Formula	Space group	Method	Result
MnP3O9	P212121	r2SCAN+U	per-atom electron population of the occupied Mn(3d) states 4.8; VBM-referenced center of mass of the occupied Mn 3d partial DOS -3.30 eV; per-atom electron population of the occupied P(3p) states 1.1; VBM-referenced center of mass of the occupied P 3p partial DOS -6.31 eV; per-atom electron population of the occupied O(2p) states 5.0; VBM-referenced center of mass of the occupied O 2p partial DOS -3.54 eV
RuScSi	P-62m	r²SCAN	per-atom electron population of the occupied Sc(3d) states 1.9; Sc 3d-band center vs. E_F (occupied states) -2.40 eV; per-atom electron population of the occupied Ru(4d) states 7.4; Ru 4d-band center vs. E_F (occupied states) -2.68 eV; per-atom electron population of the occupied Si(3p) states 3.0; Si 3p-band center vs. E_F (occupied states) -3.37 eV
VFeRbSe3	P2_1/m	r²SCAN	per-atom electron population of the occupied Se(4p) states 4.8; Se 4p-band center vs. E_F (occupied states) -3.04 eV
HgK2Rb2As2	R-3m	r2SCAN+rVV10	per-atom electron population of the occupied As(4s) states 1.8; VBM-referenced center of mass of the occupied As 4s partial DOS -9.33 eV; per-atom electron population of the occupied As(4p) states 4.6; VBM-referenced center of mass of the occupied As 4p partial DOS -0.81 eV
ScSeBr	Pmmn	r2SCAN+rVV10	per-atom electron population of the occupied Sc(3d) states 1.6; per-atom electron population of the occupied Se(4p) states 4.7; VBM-referenced center of mass of the occupied Se 4p partial DOS -2.07 eV; per-atom electron population of the occupied Br(4p) states 5.4; VBM-referenced center of mass of the occupied Br 4p partial DOS -2.58 eV
Ca3Pd12Bi	P4/mmm	r²SCAN	per-atom electron population of the occupied Pd(4d) states 9.5; Pd 4d-band center vs. E_F (occupied states) -2.34 eV; per-atom electron population of the occupied Bi(6s) states 1.8; Bi 6s-band center vs. E_F (occupied states) -11.14 eV; per-atom electron population of the occupied Bi(6p) states 2.9; Bi 6p-band center vs. E_F (occupied states) -4.70 eV
InRhBa4	C2/c	r²SCAN	per-atom electron population of the occupied Ba(5p) states 6.0; Ba 5p-band center vs. E_F (occupied states) -14.29 eV; per-atom electron population of the occupied Rh(4d) states 9.0; Rh 4d-band center vs. E_F (occupied states) -1.92 eV; per-atom electron population of the occupied In(5s) states 1.7; In 5s-band center vs. E_F (occupied states) -4.92 eV
Ag2MgCa	P4/mmm	r²SCAN	per-atom electron population of the occupied Ag(4d) states 9.9; Ag 4d-band center vs. E_F (occupied states) -5.16 eV
RhSrAsF	P4/nmm	r²SCAN	per-atom electron population of the occupied F(2p) states 5.8; F 2p-band center vs. E_F (occupied states) -6.99 eV
Ru4MnTa3	Pmmm	r²SCAN	per-atom electron population of the occupied Ta(5d) states 3.8; Ta 5d-band center vs. E_F (occupied states) -3.84 eV; per-atom electron population of the occupied Mn(3d) states 5.5; Mn 3d-band center vs. E_F (occupied states) -3.17 eV; per-atom electron population of the occupied Ru(4d) states 7.4; Ru 4d-band center vs. E_F (occupied states) -3.51 eV
ZrUAcS6	P-31c	r2SCAN+rVV10	per-atom electron population of the occupied Ac(6d) states 1.6; per-atom electron population of the occupied Ac(5f) states 0.5; VBM-referenced center of mass of the occupied Ac 5f partial DOS -2.91 eV; per-atom electron population of the occupied U(6d) states 2.6; per-atom electron population of the occupied U(5f) states 2.8; VBM-referenced center of mass of the occupied U 5f partial DOS -0.91 eV
Cu3SbTe4	Pmn2_1	r2SCAN+rVV10	per-atom electron population of the occupied Cu(3d) states 9.8; Cu 3d-band center vs. E_F (occupied states) -2.71 eV; per-atom electron population of the occupied Sb(5s) states 1.7; Sb 5s-band center vs. E_F (occupied states) -10.28 eV; per-atom electron population of the occupied Sb(5p) states 2.9; per-atom electron population of the occupied Te(5s) states 1.8
AlCu2Mg3	Fd-3m	r²SCAN	per-atom electron population of the occupied Cu(3d) states 9.8; Cu 3d-band center vs. E_F (occupied states) -3.72 eV; per-atom electron population of the occupied Al(3p) states 3.3; Al 3p-band center vs. E_F (occupied states) -3.41 eV
RbScS2O8	P-3m1	r²SCAN	per-atom electron population of the occupied Rb(4p) states 6.0; VBM-referenced center of mass of the occupied Rb 4p partial DOS -7.89 eV; per-atom electron population of the occupied Sc(3d) states 1.2; VBM-referenced center of mass of the occupied Sc 3d partial DOS -4.12 eV; per-atom electron population of the occupied S(3p) states 1.2; VBM-referenced center of mass of the occupied S 3p partial DOS -6.05 eV
V3SnN	Cmcm	r²SCAN	per-atom electron population of the occupied N(2p) states 4.1; N 2p-band center vs. E_F (occupied states) -6.27 eV
SnCu2Ba	P6_3/mmc	r²SCAN	per-atom electron population of the occupied Ba(5p) states 6.0; Ba 5p-band center vs. E_F (occupied states) -14.30 eV; per-atom electron population of the occupied Cu(3d) states 9.8; Cu 3d-band center vs. E_F (occupied states) -3.31 eV; per-atom electron population of the occupied Sn(5s) states 1.5; Sn 5s-band center vs. E_F (occupied states) -8.07 eV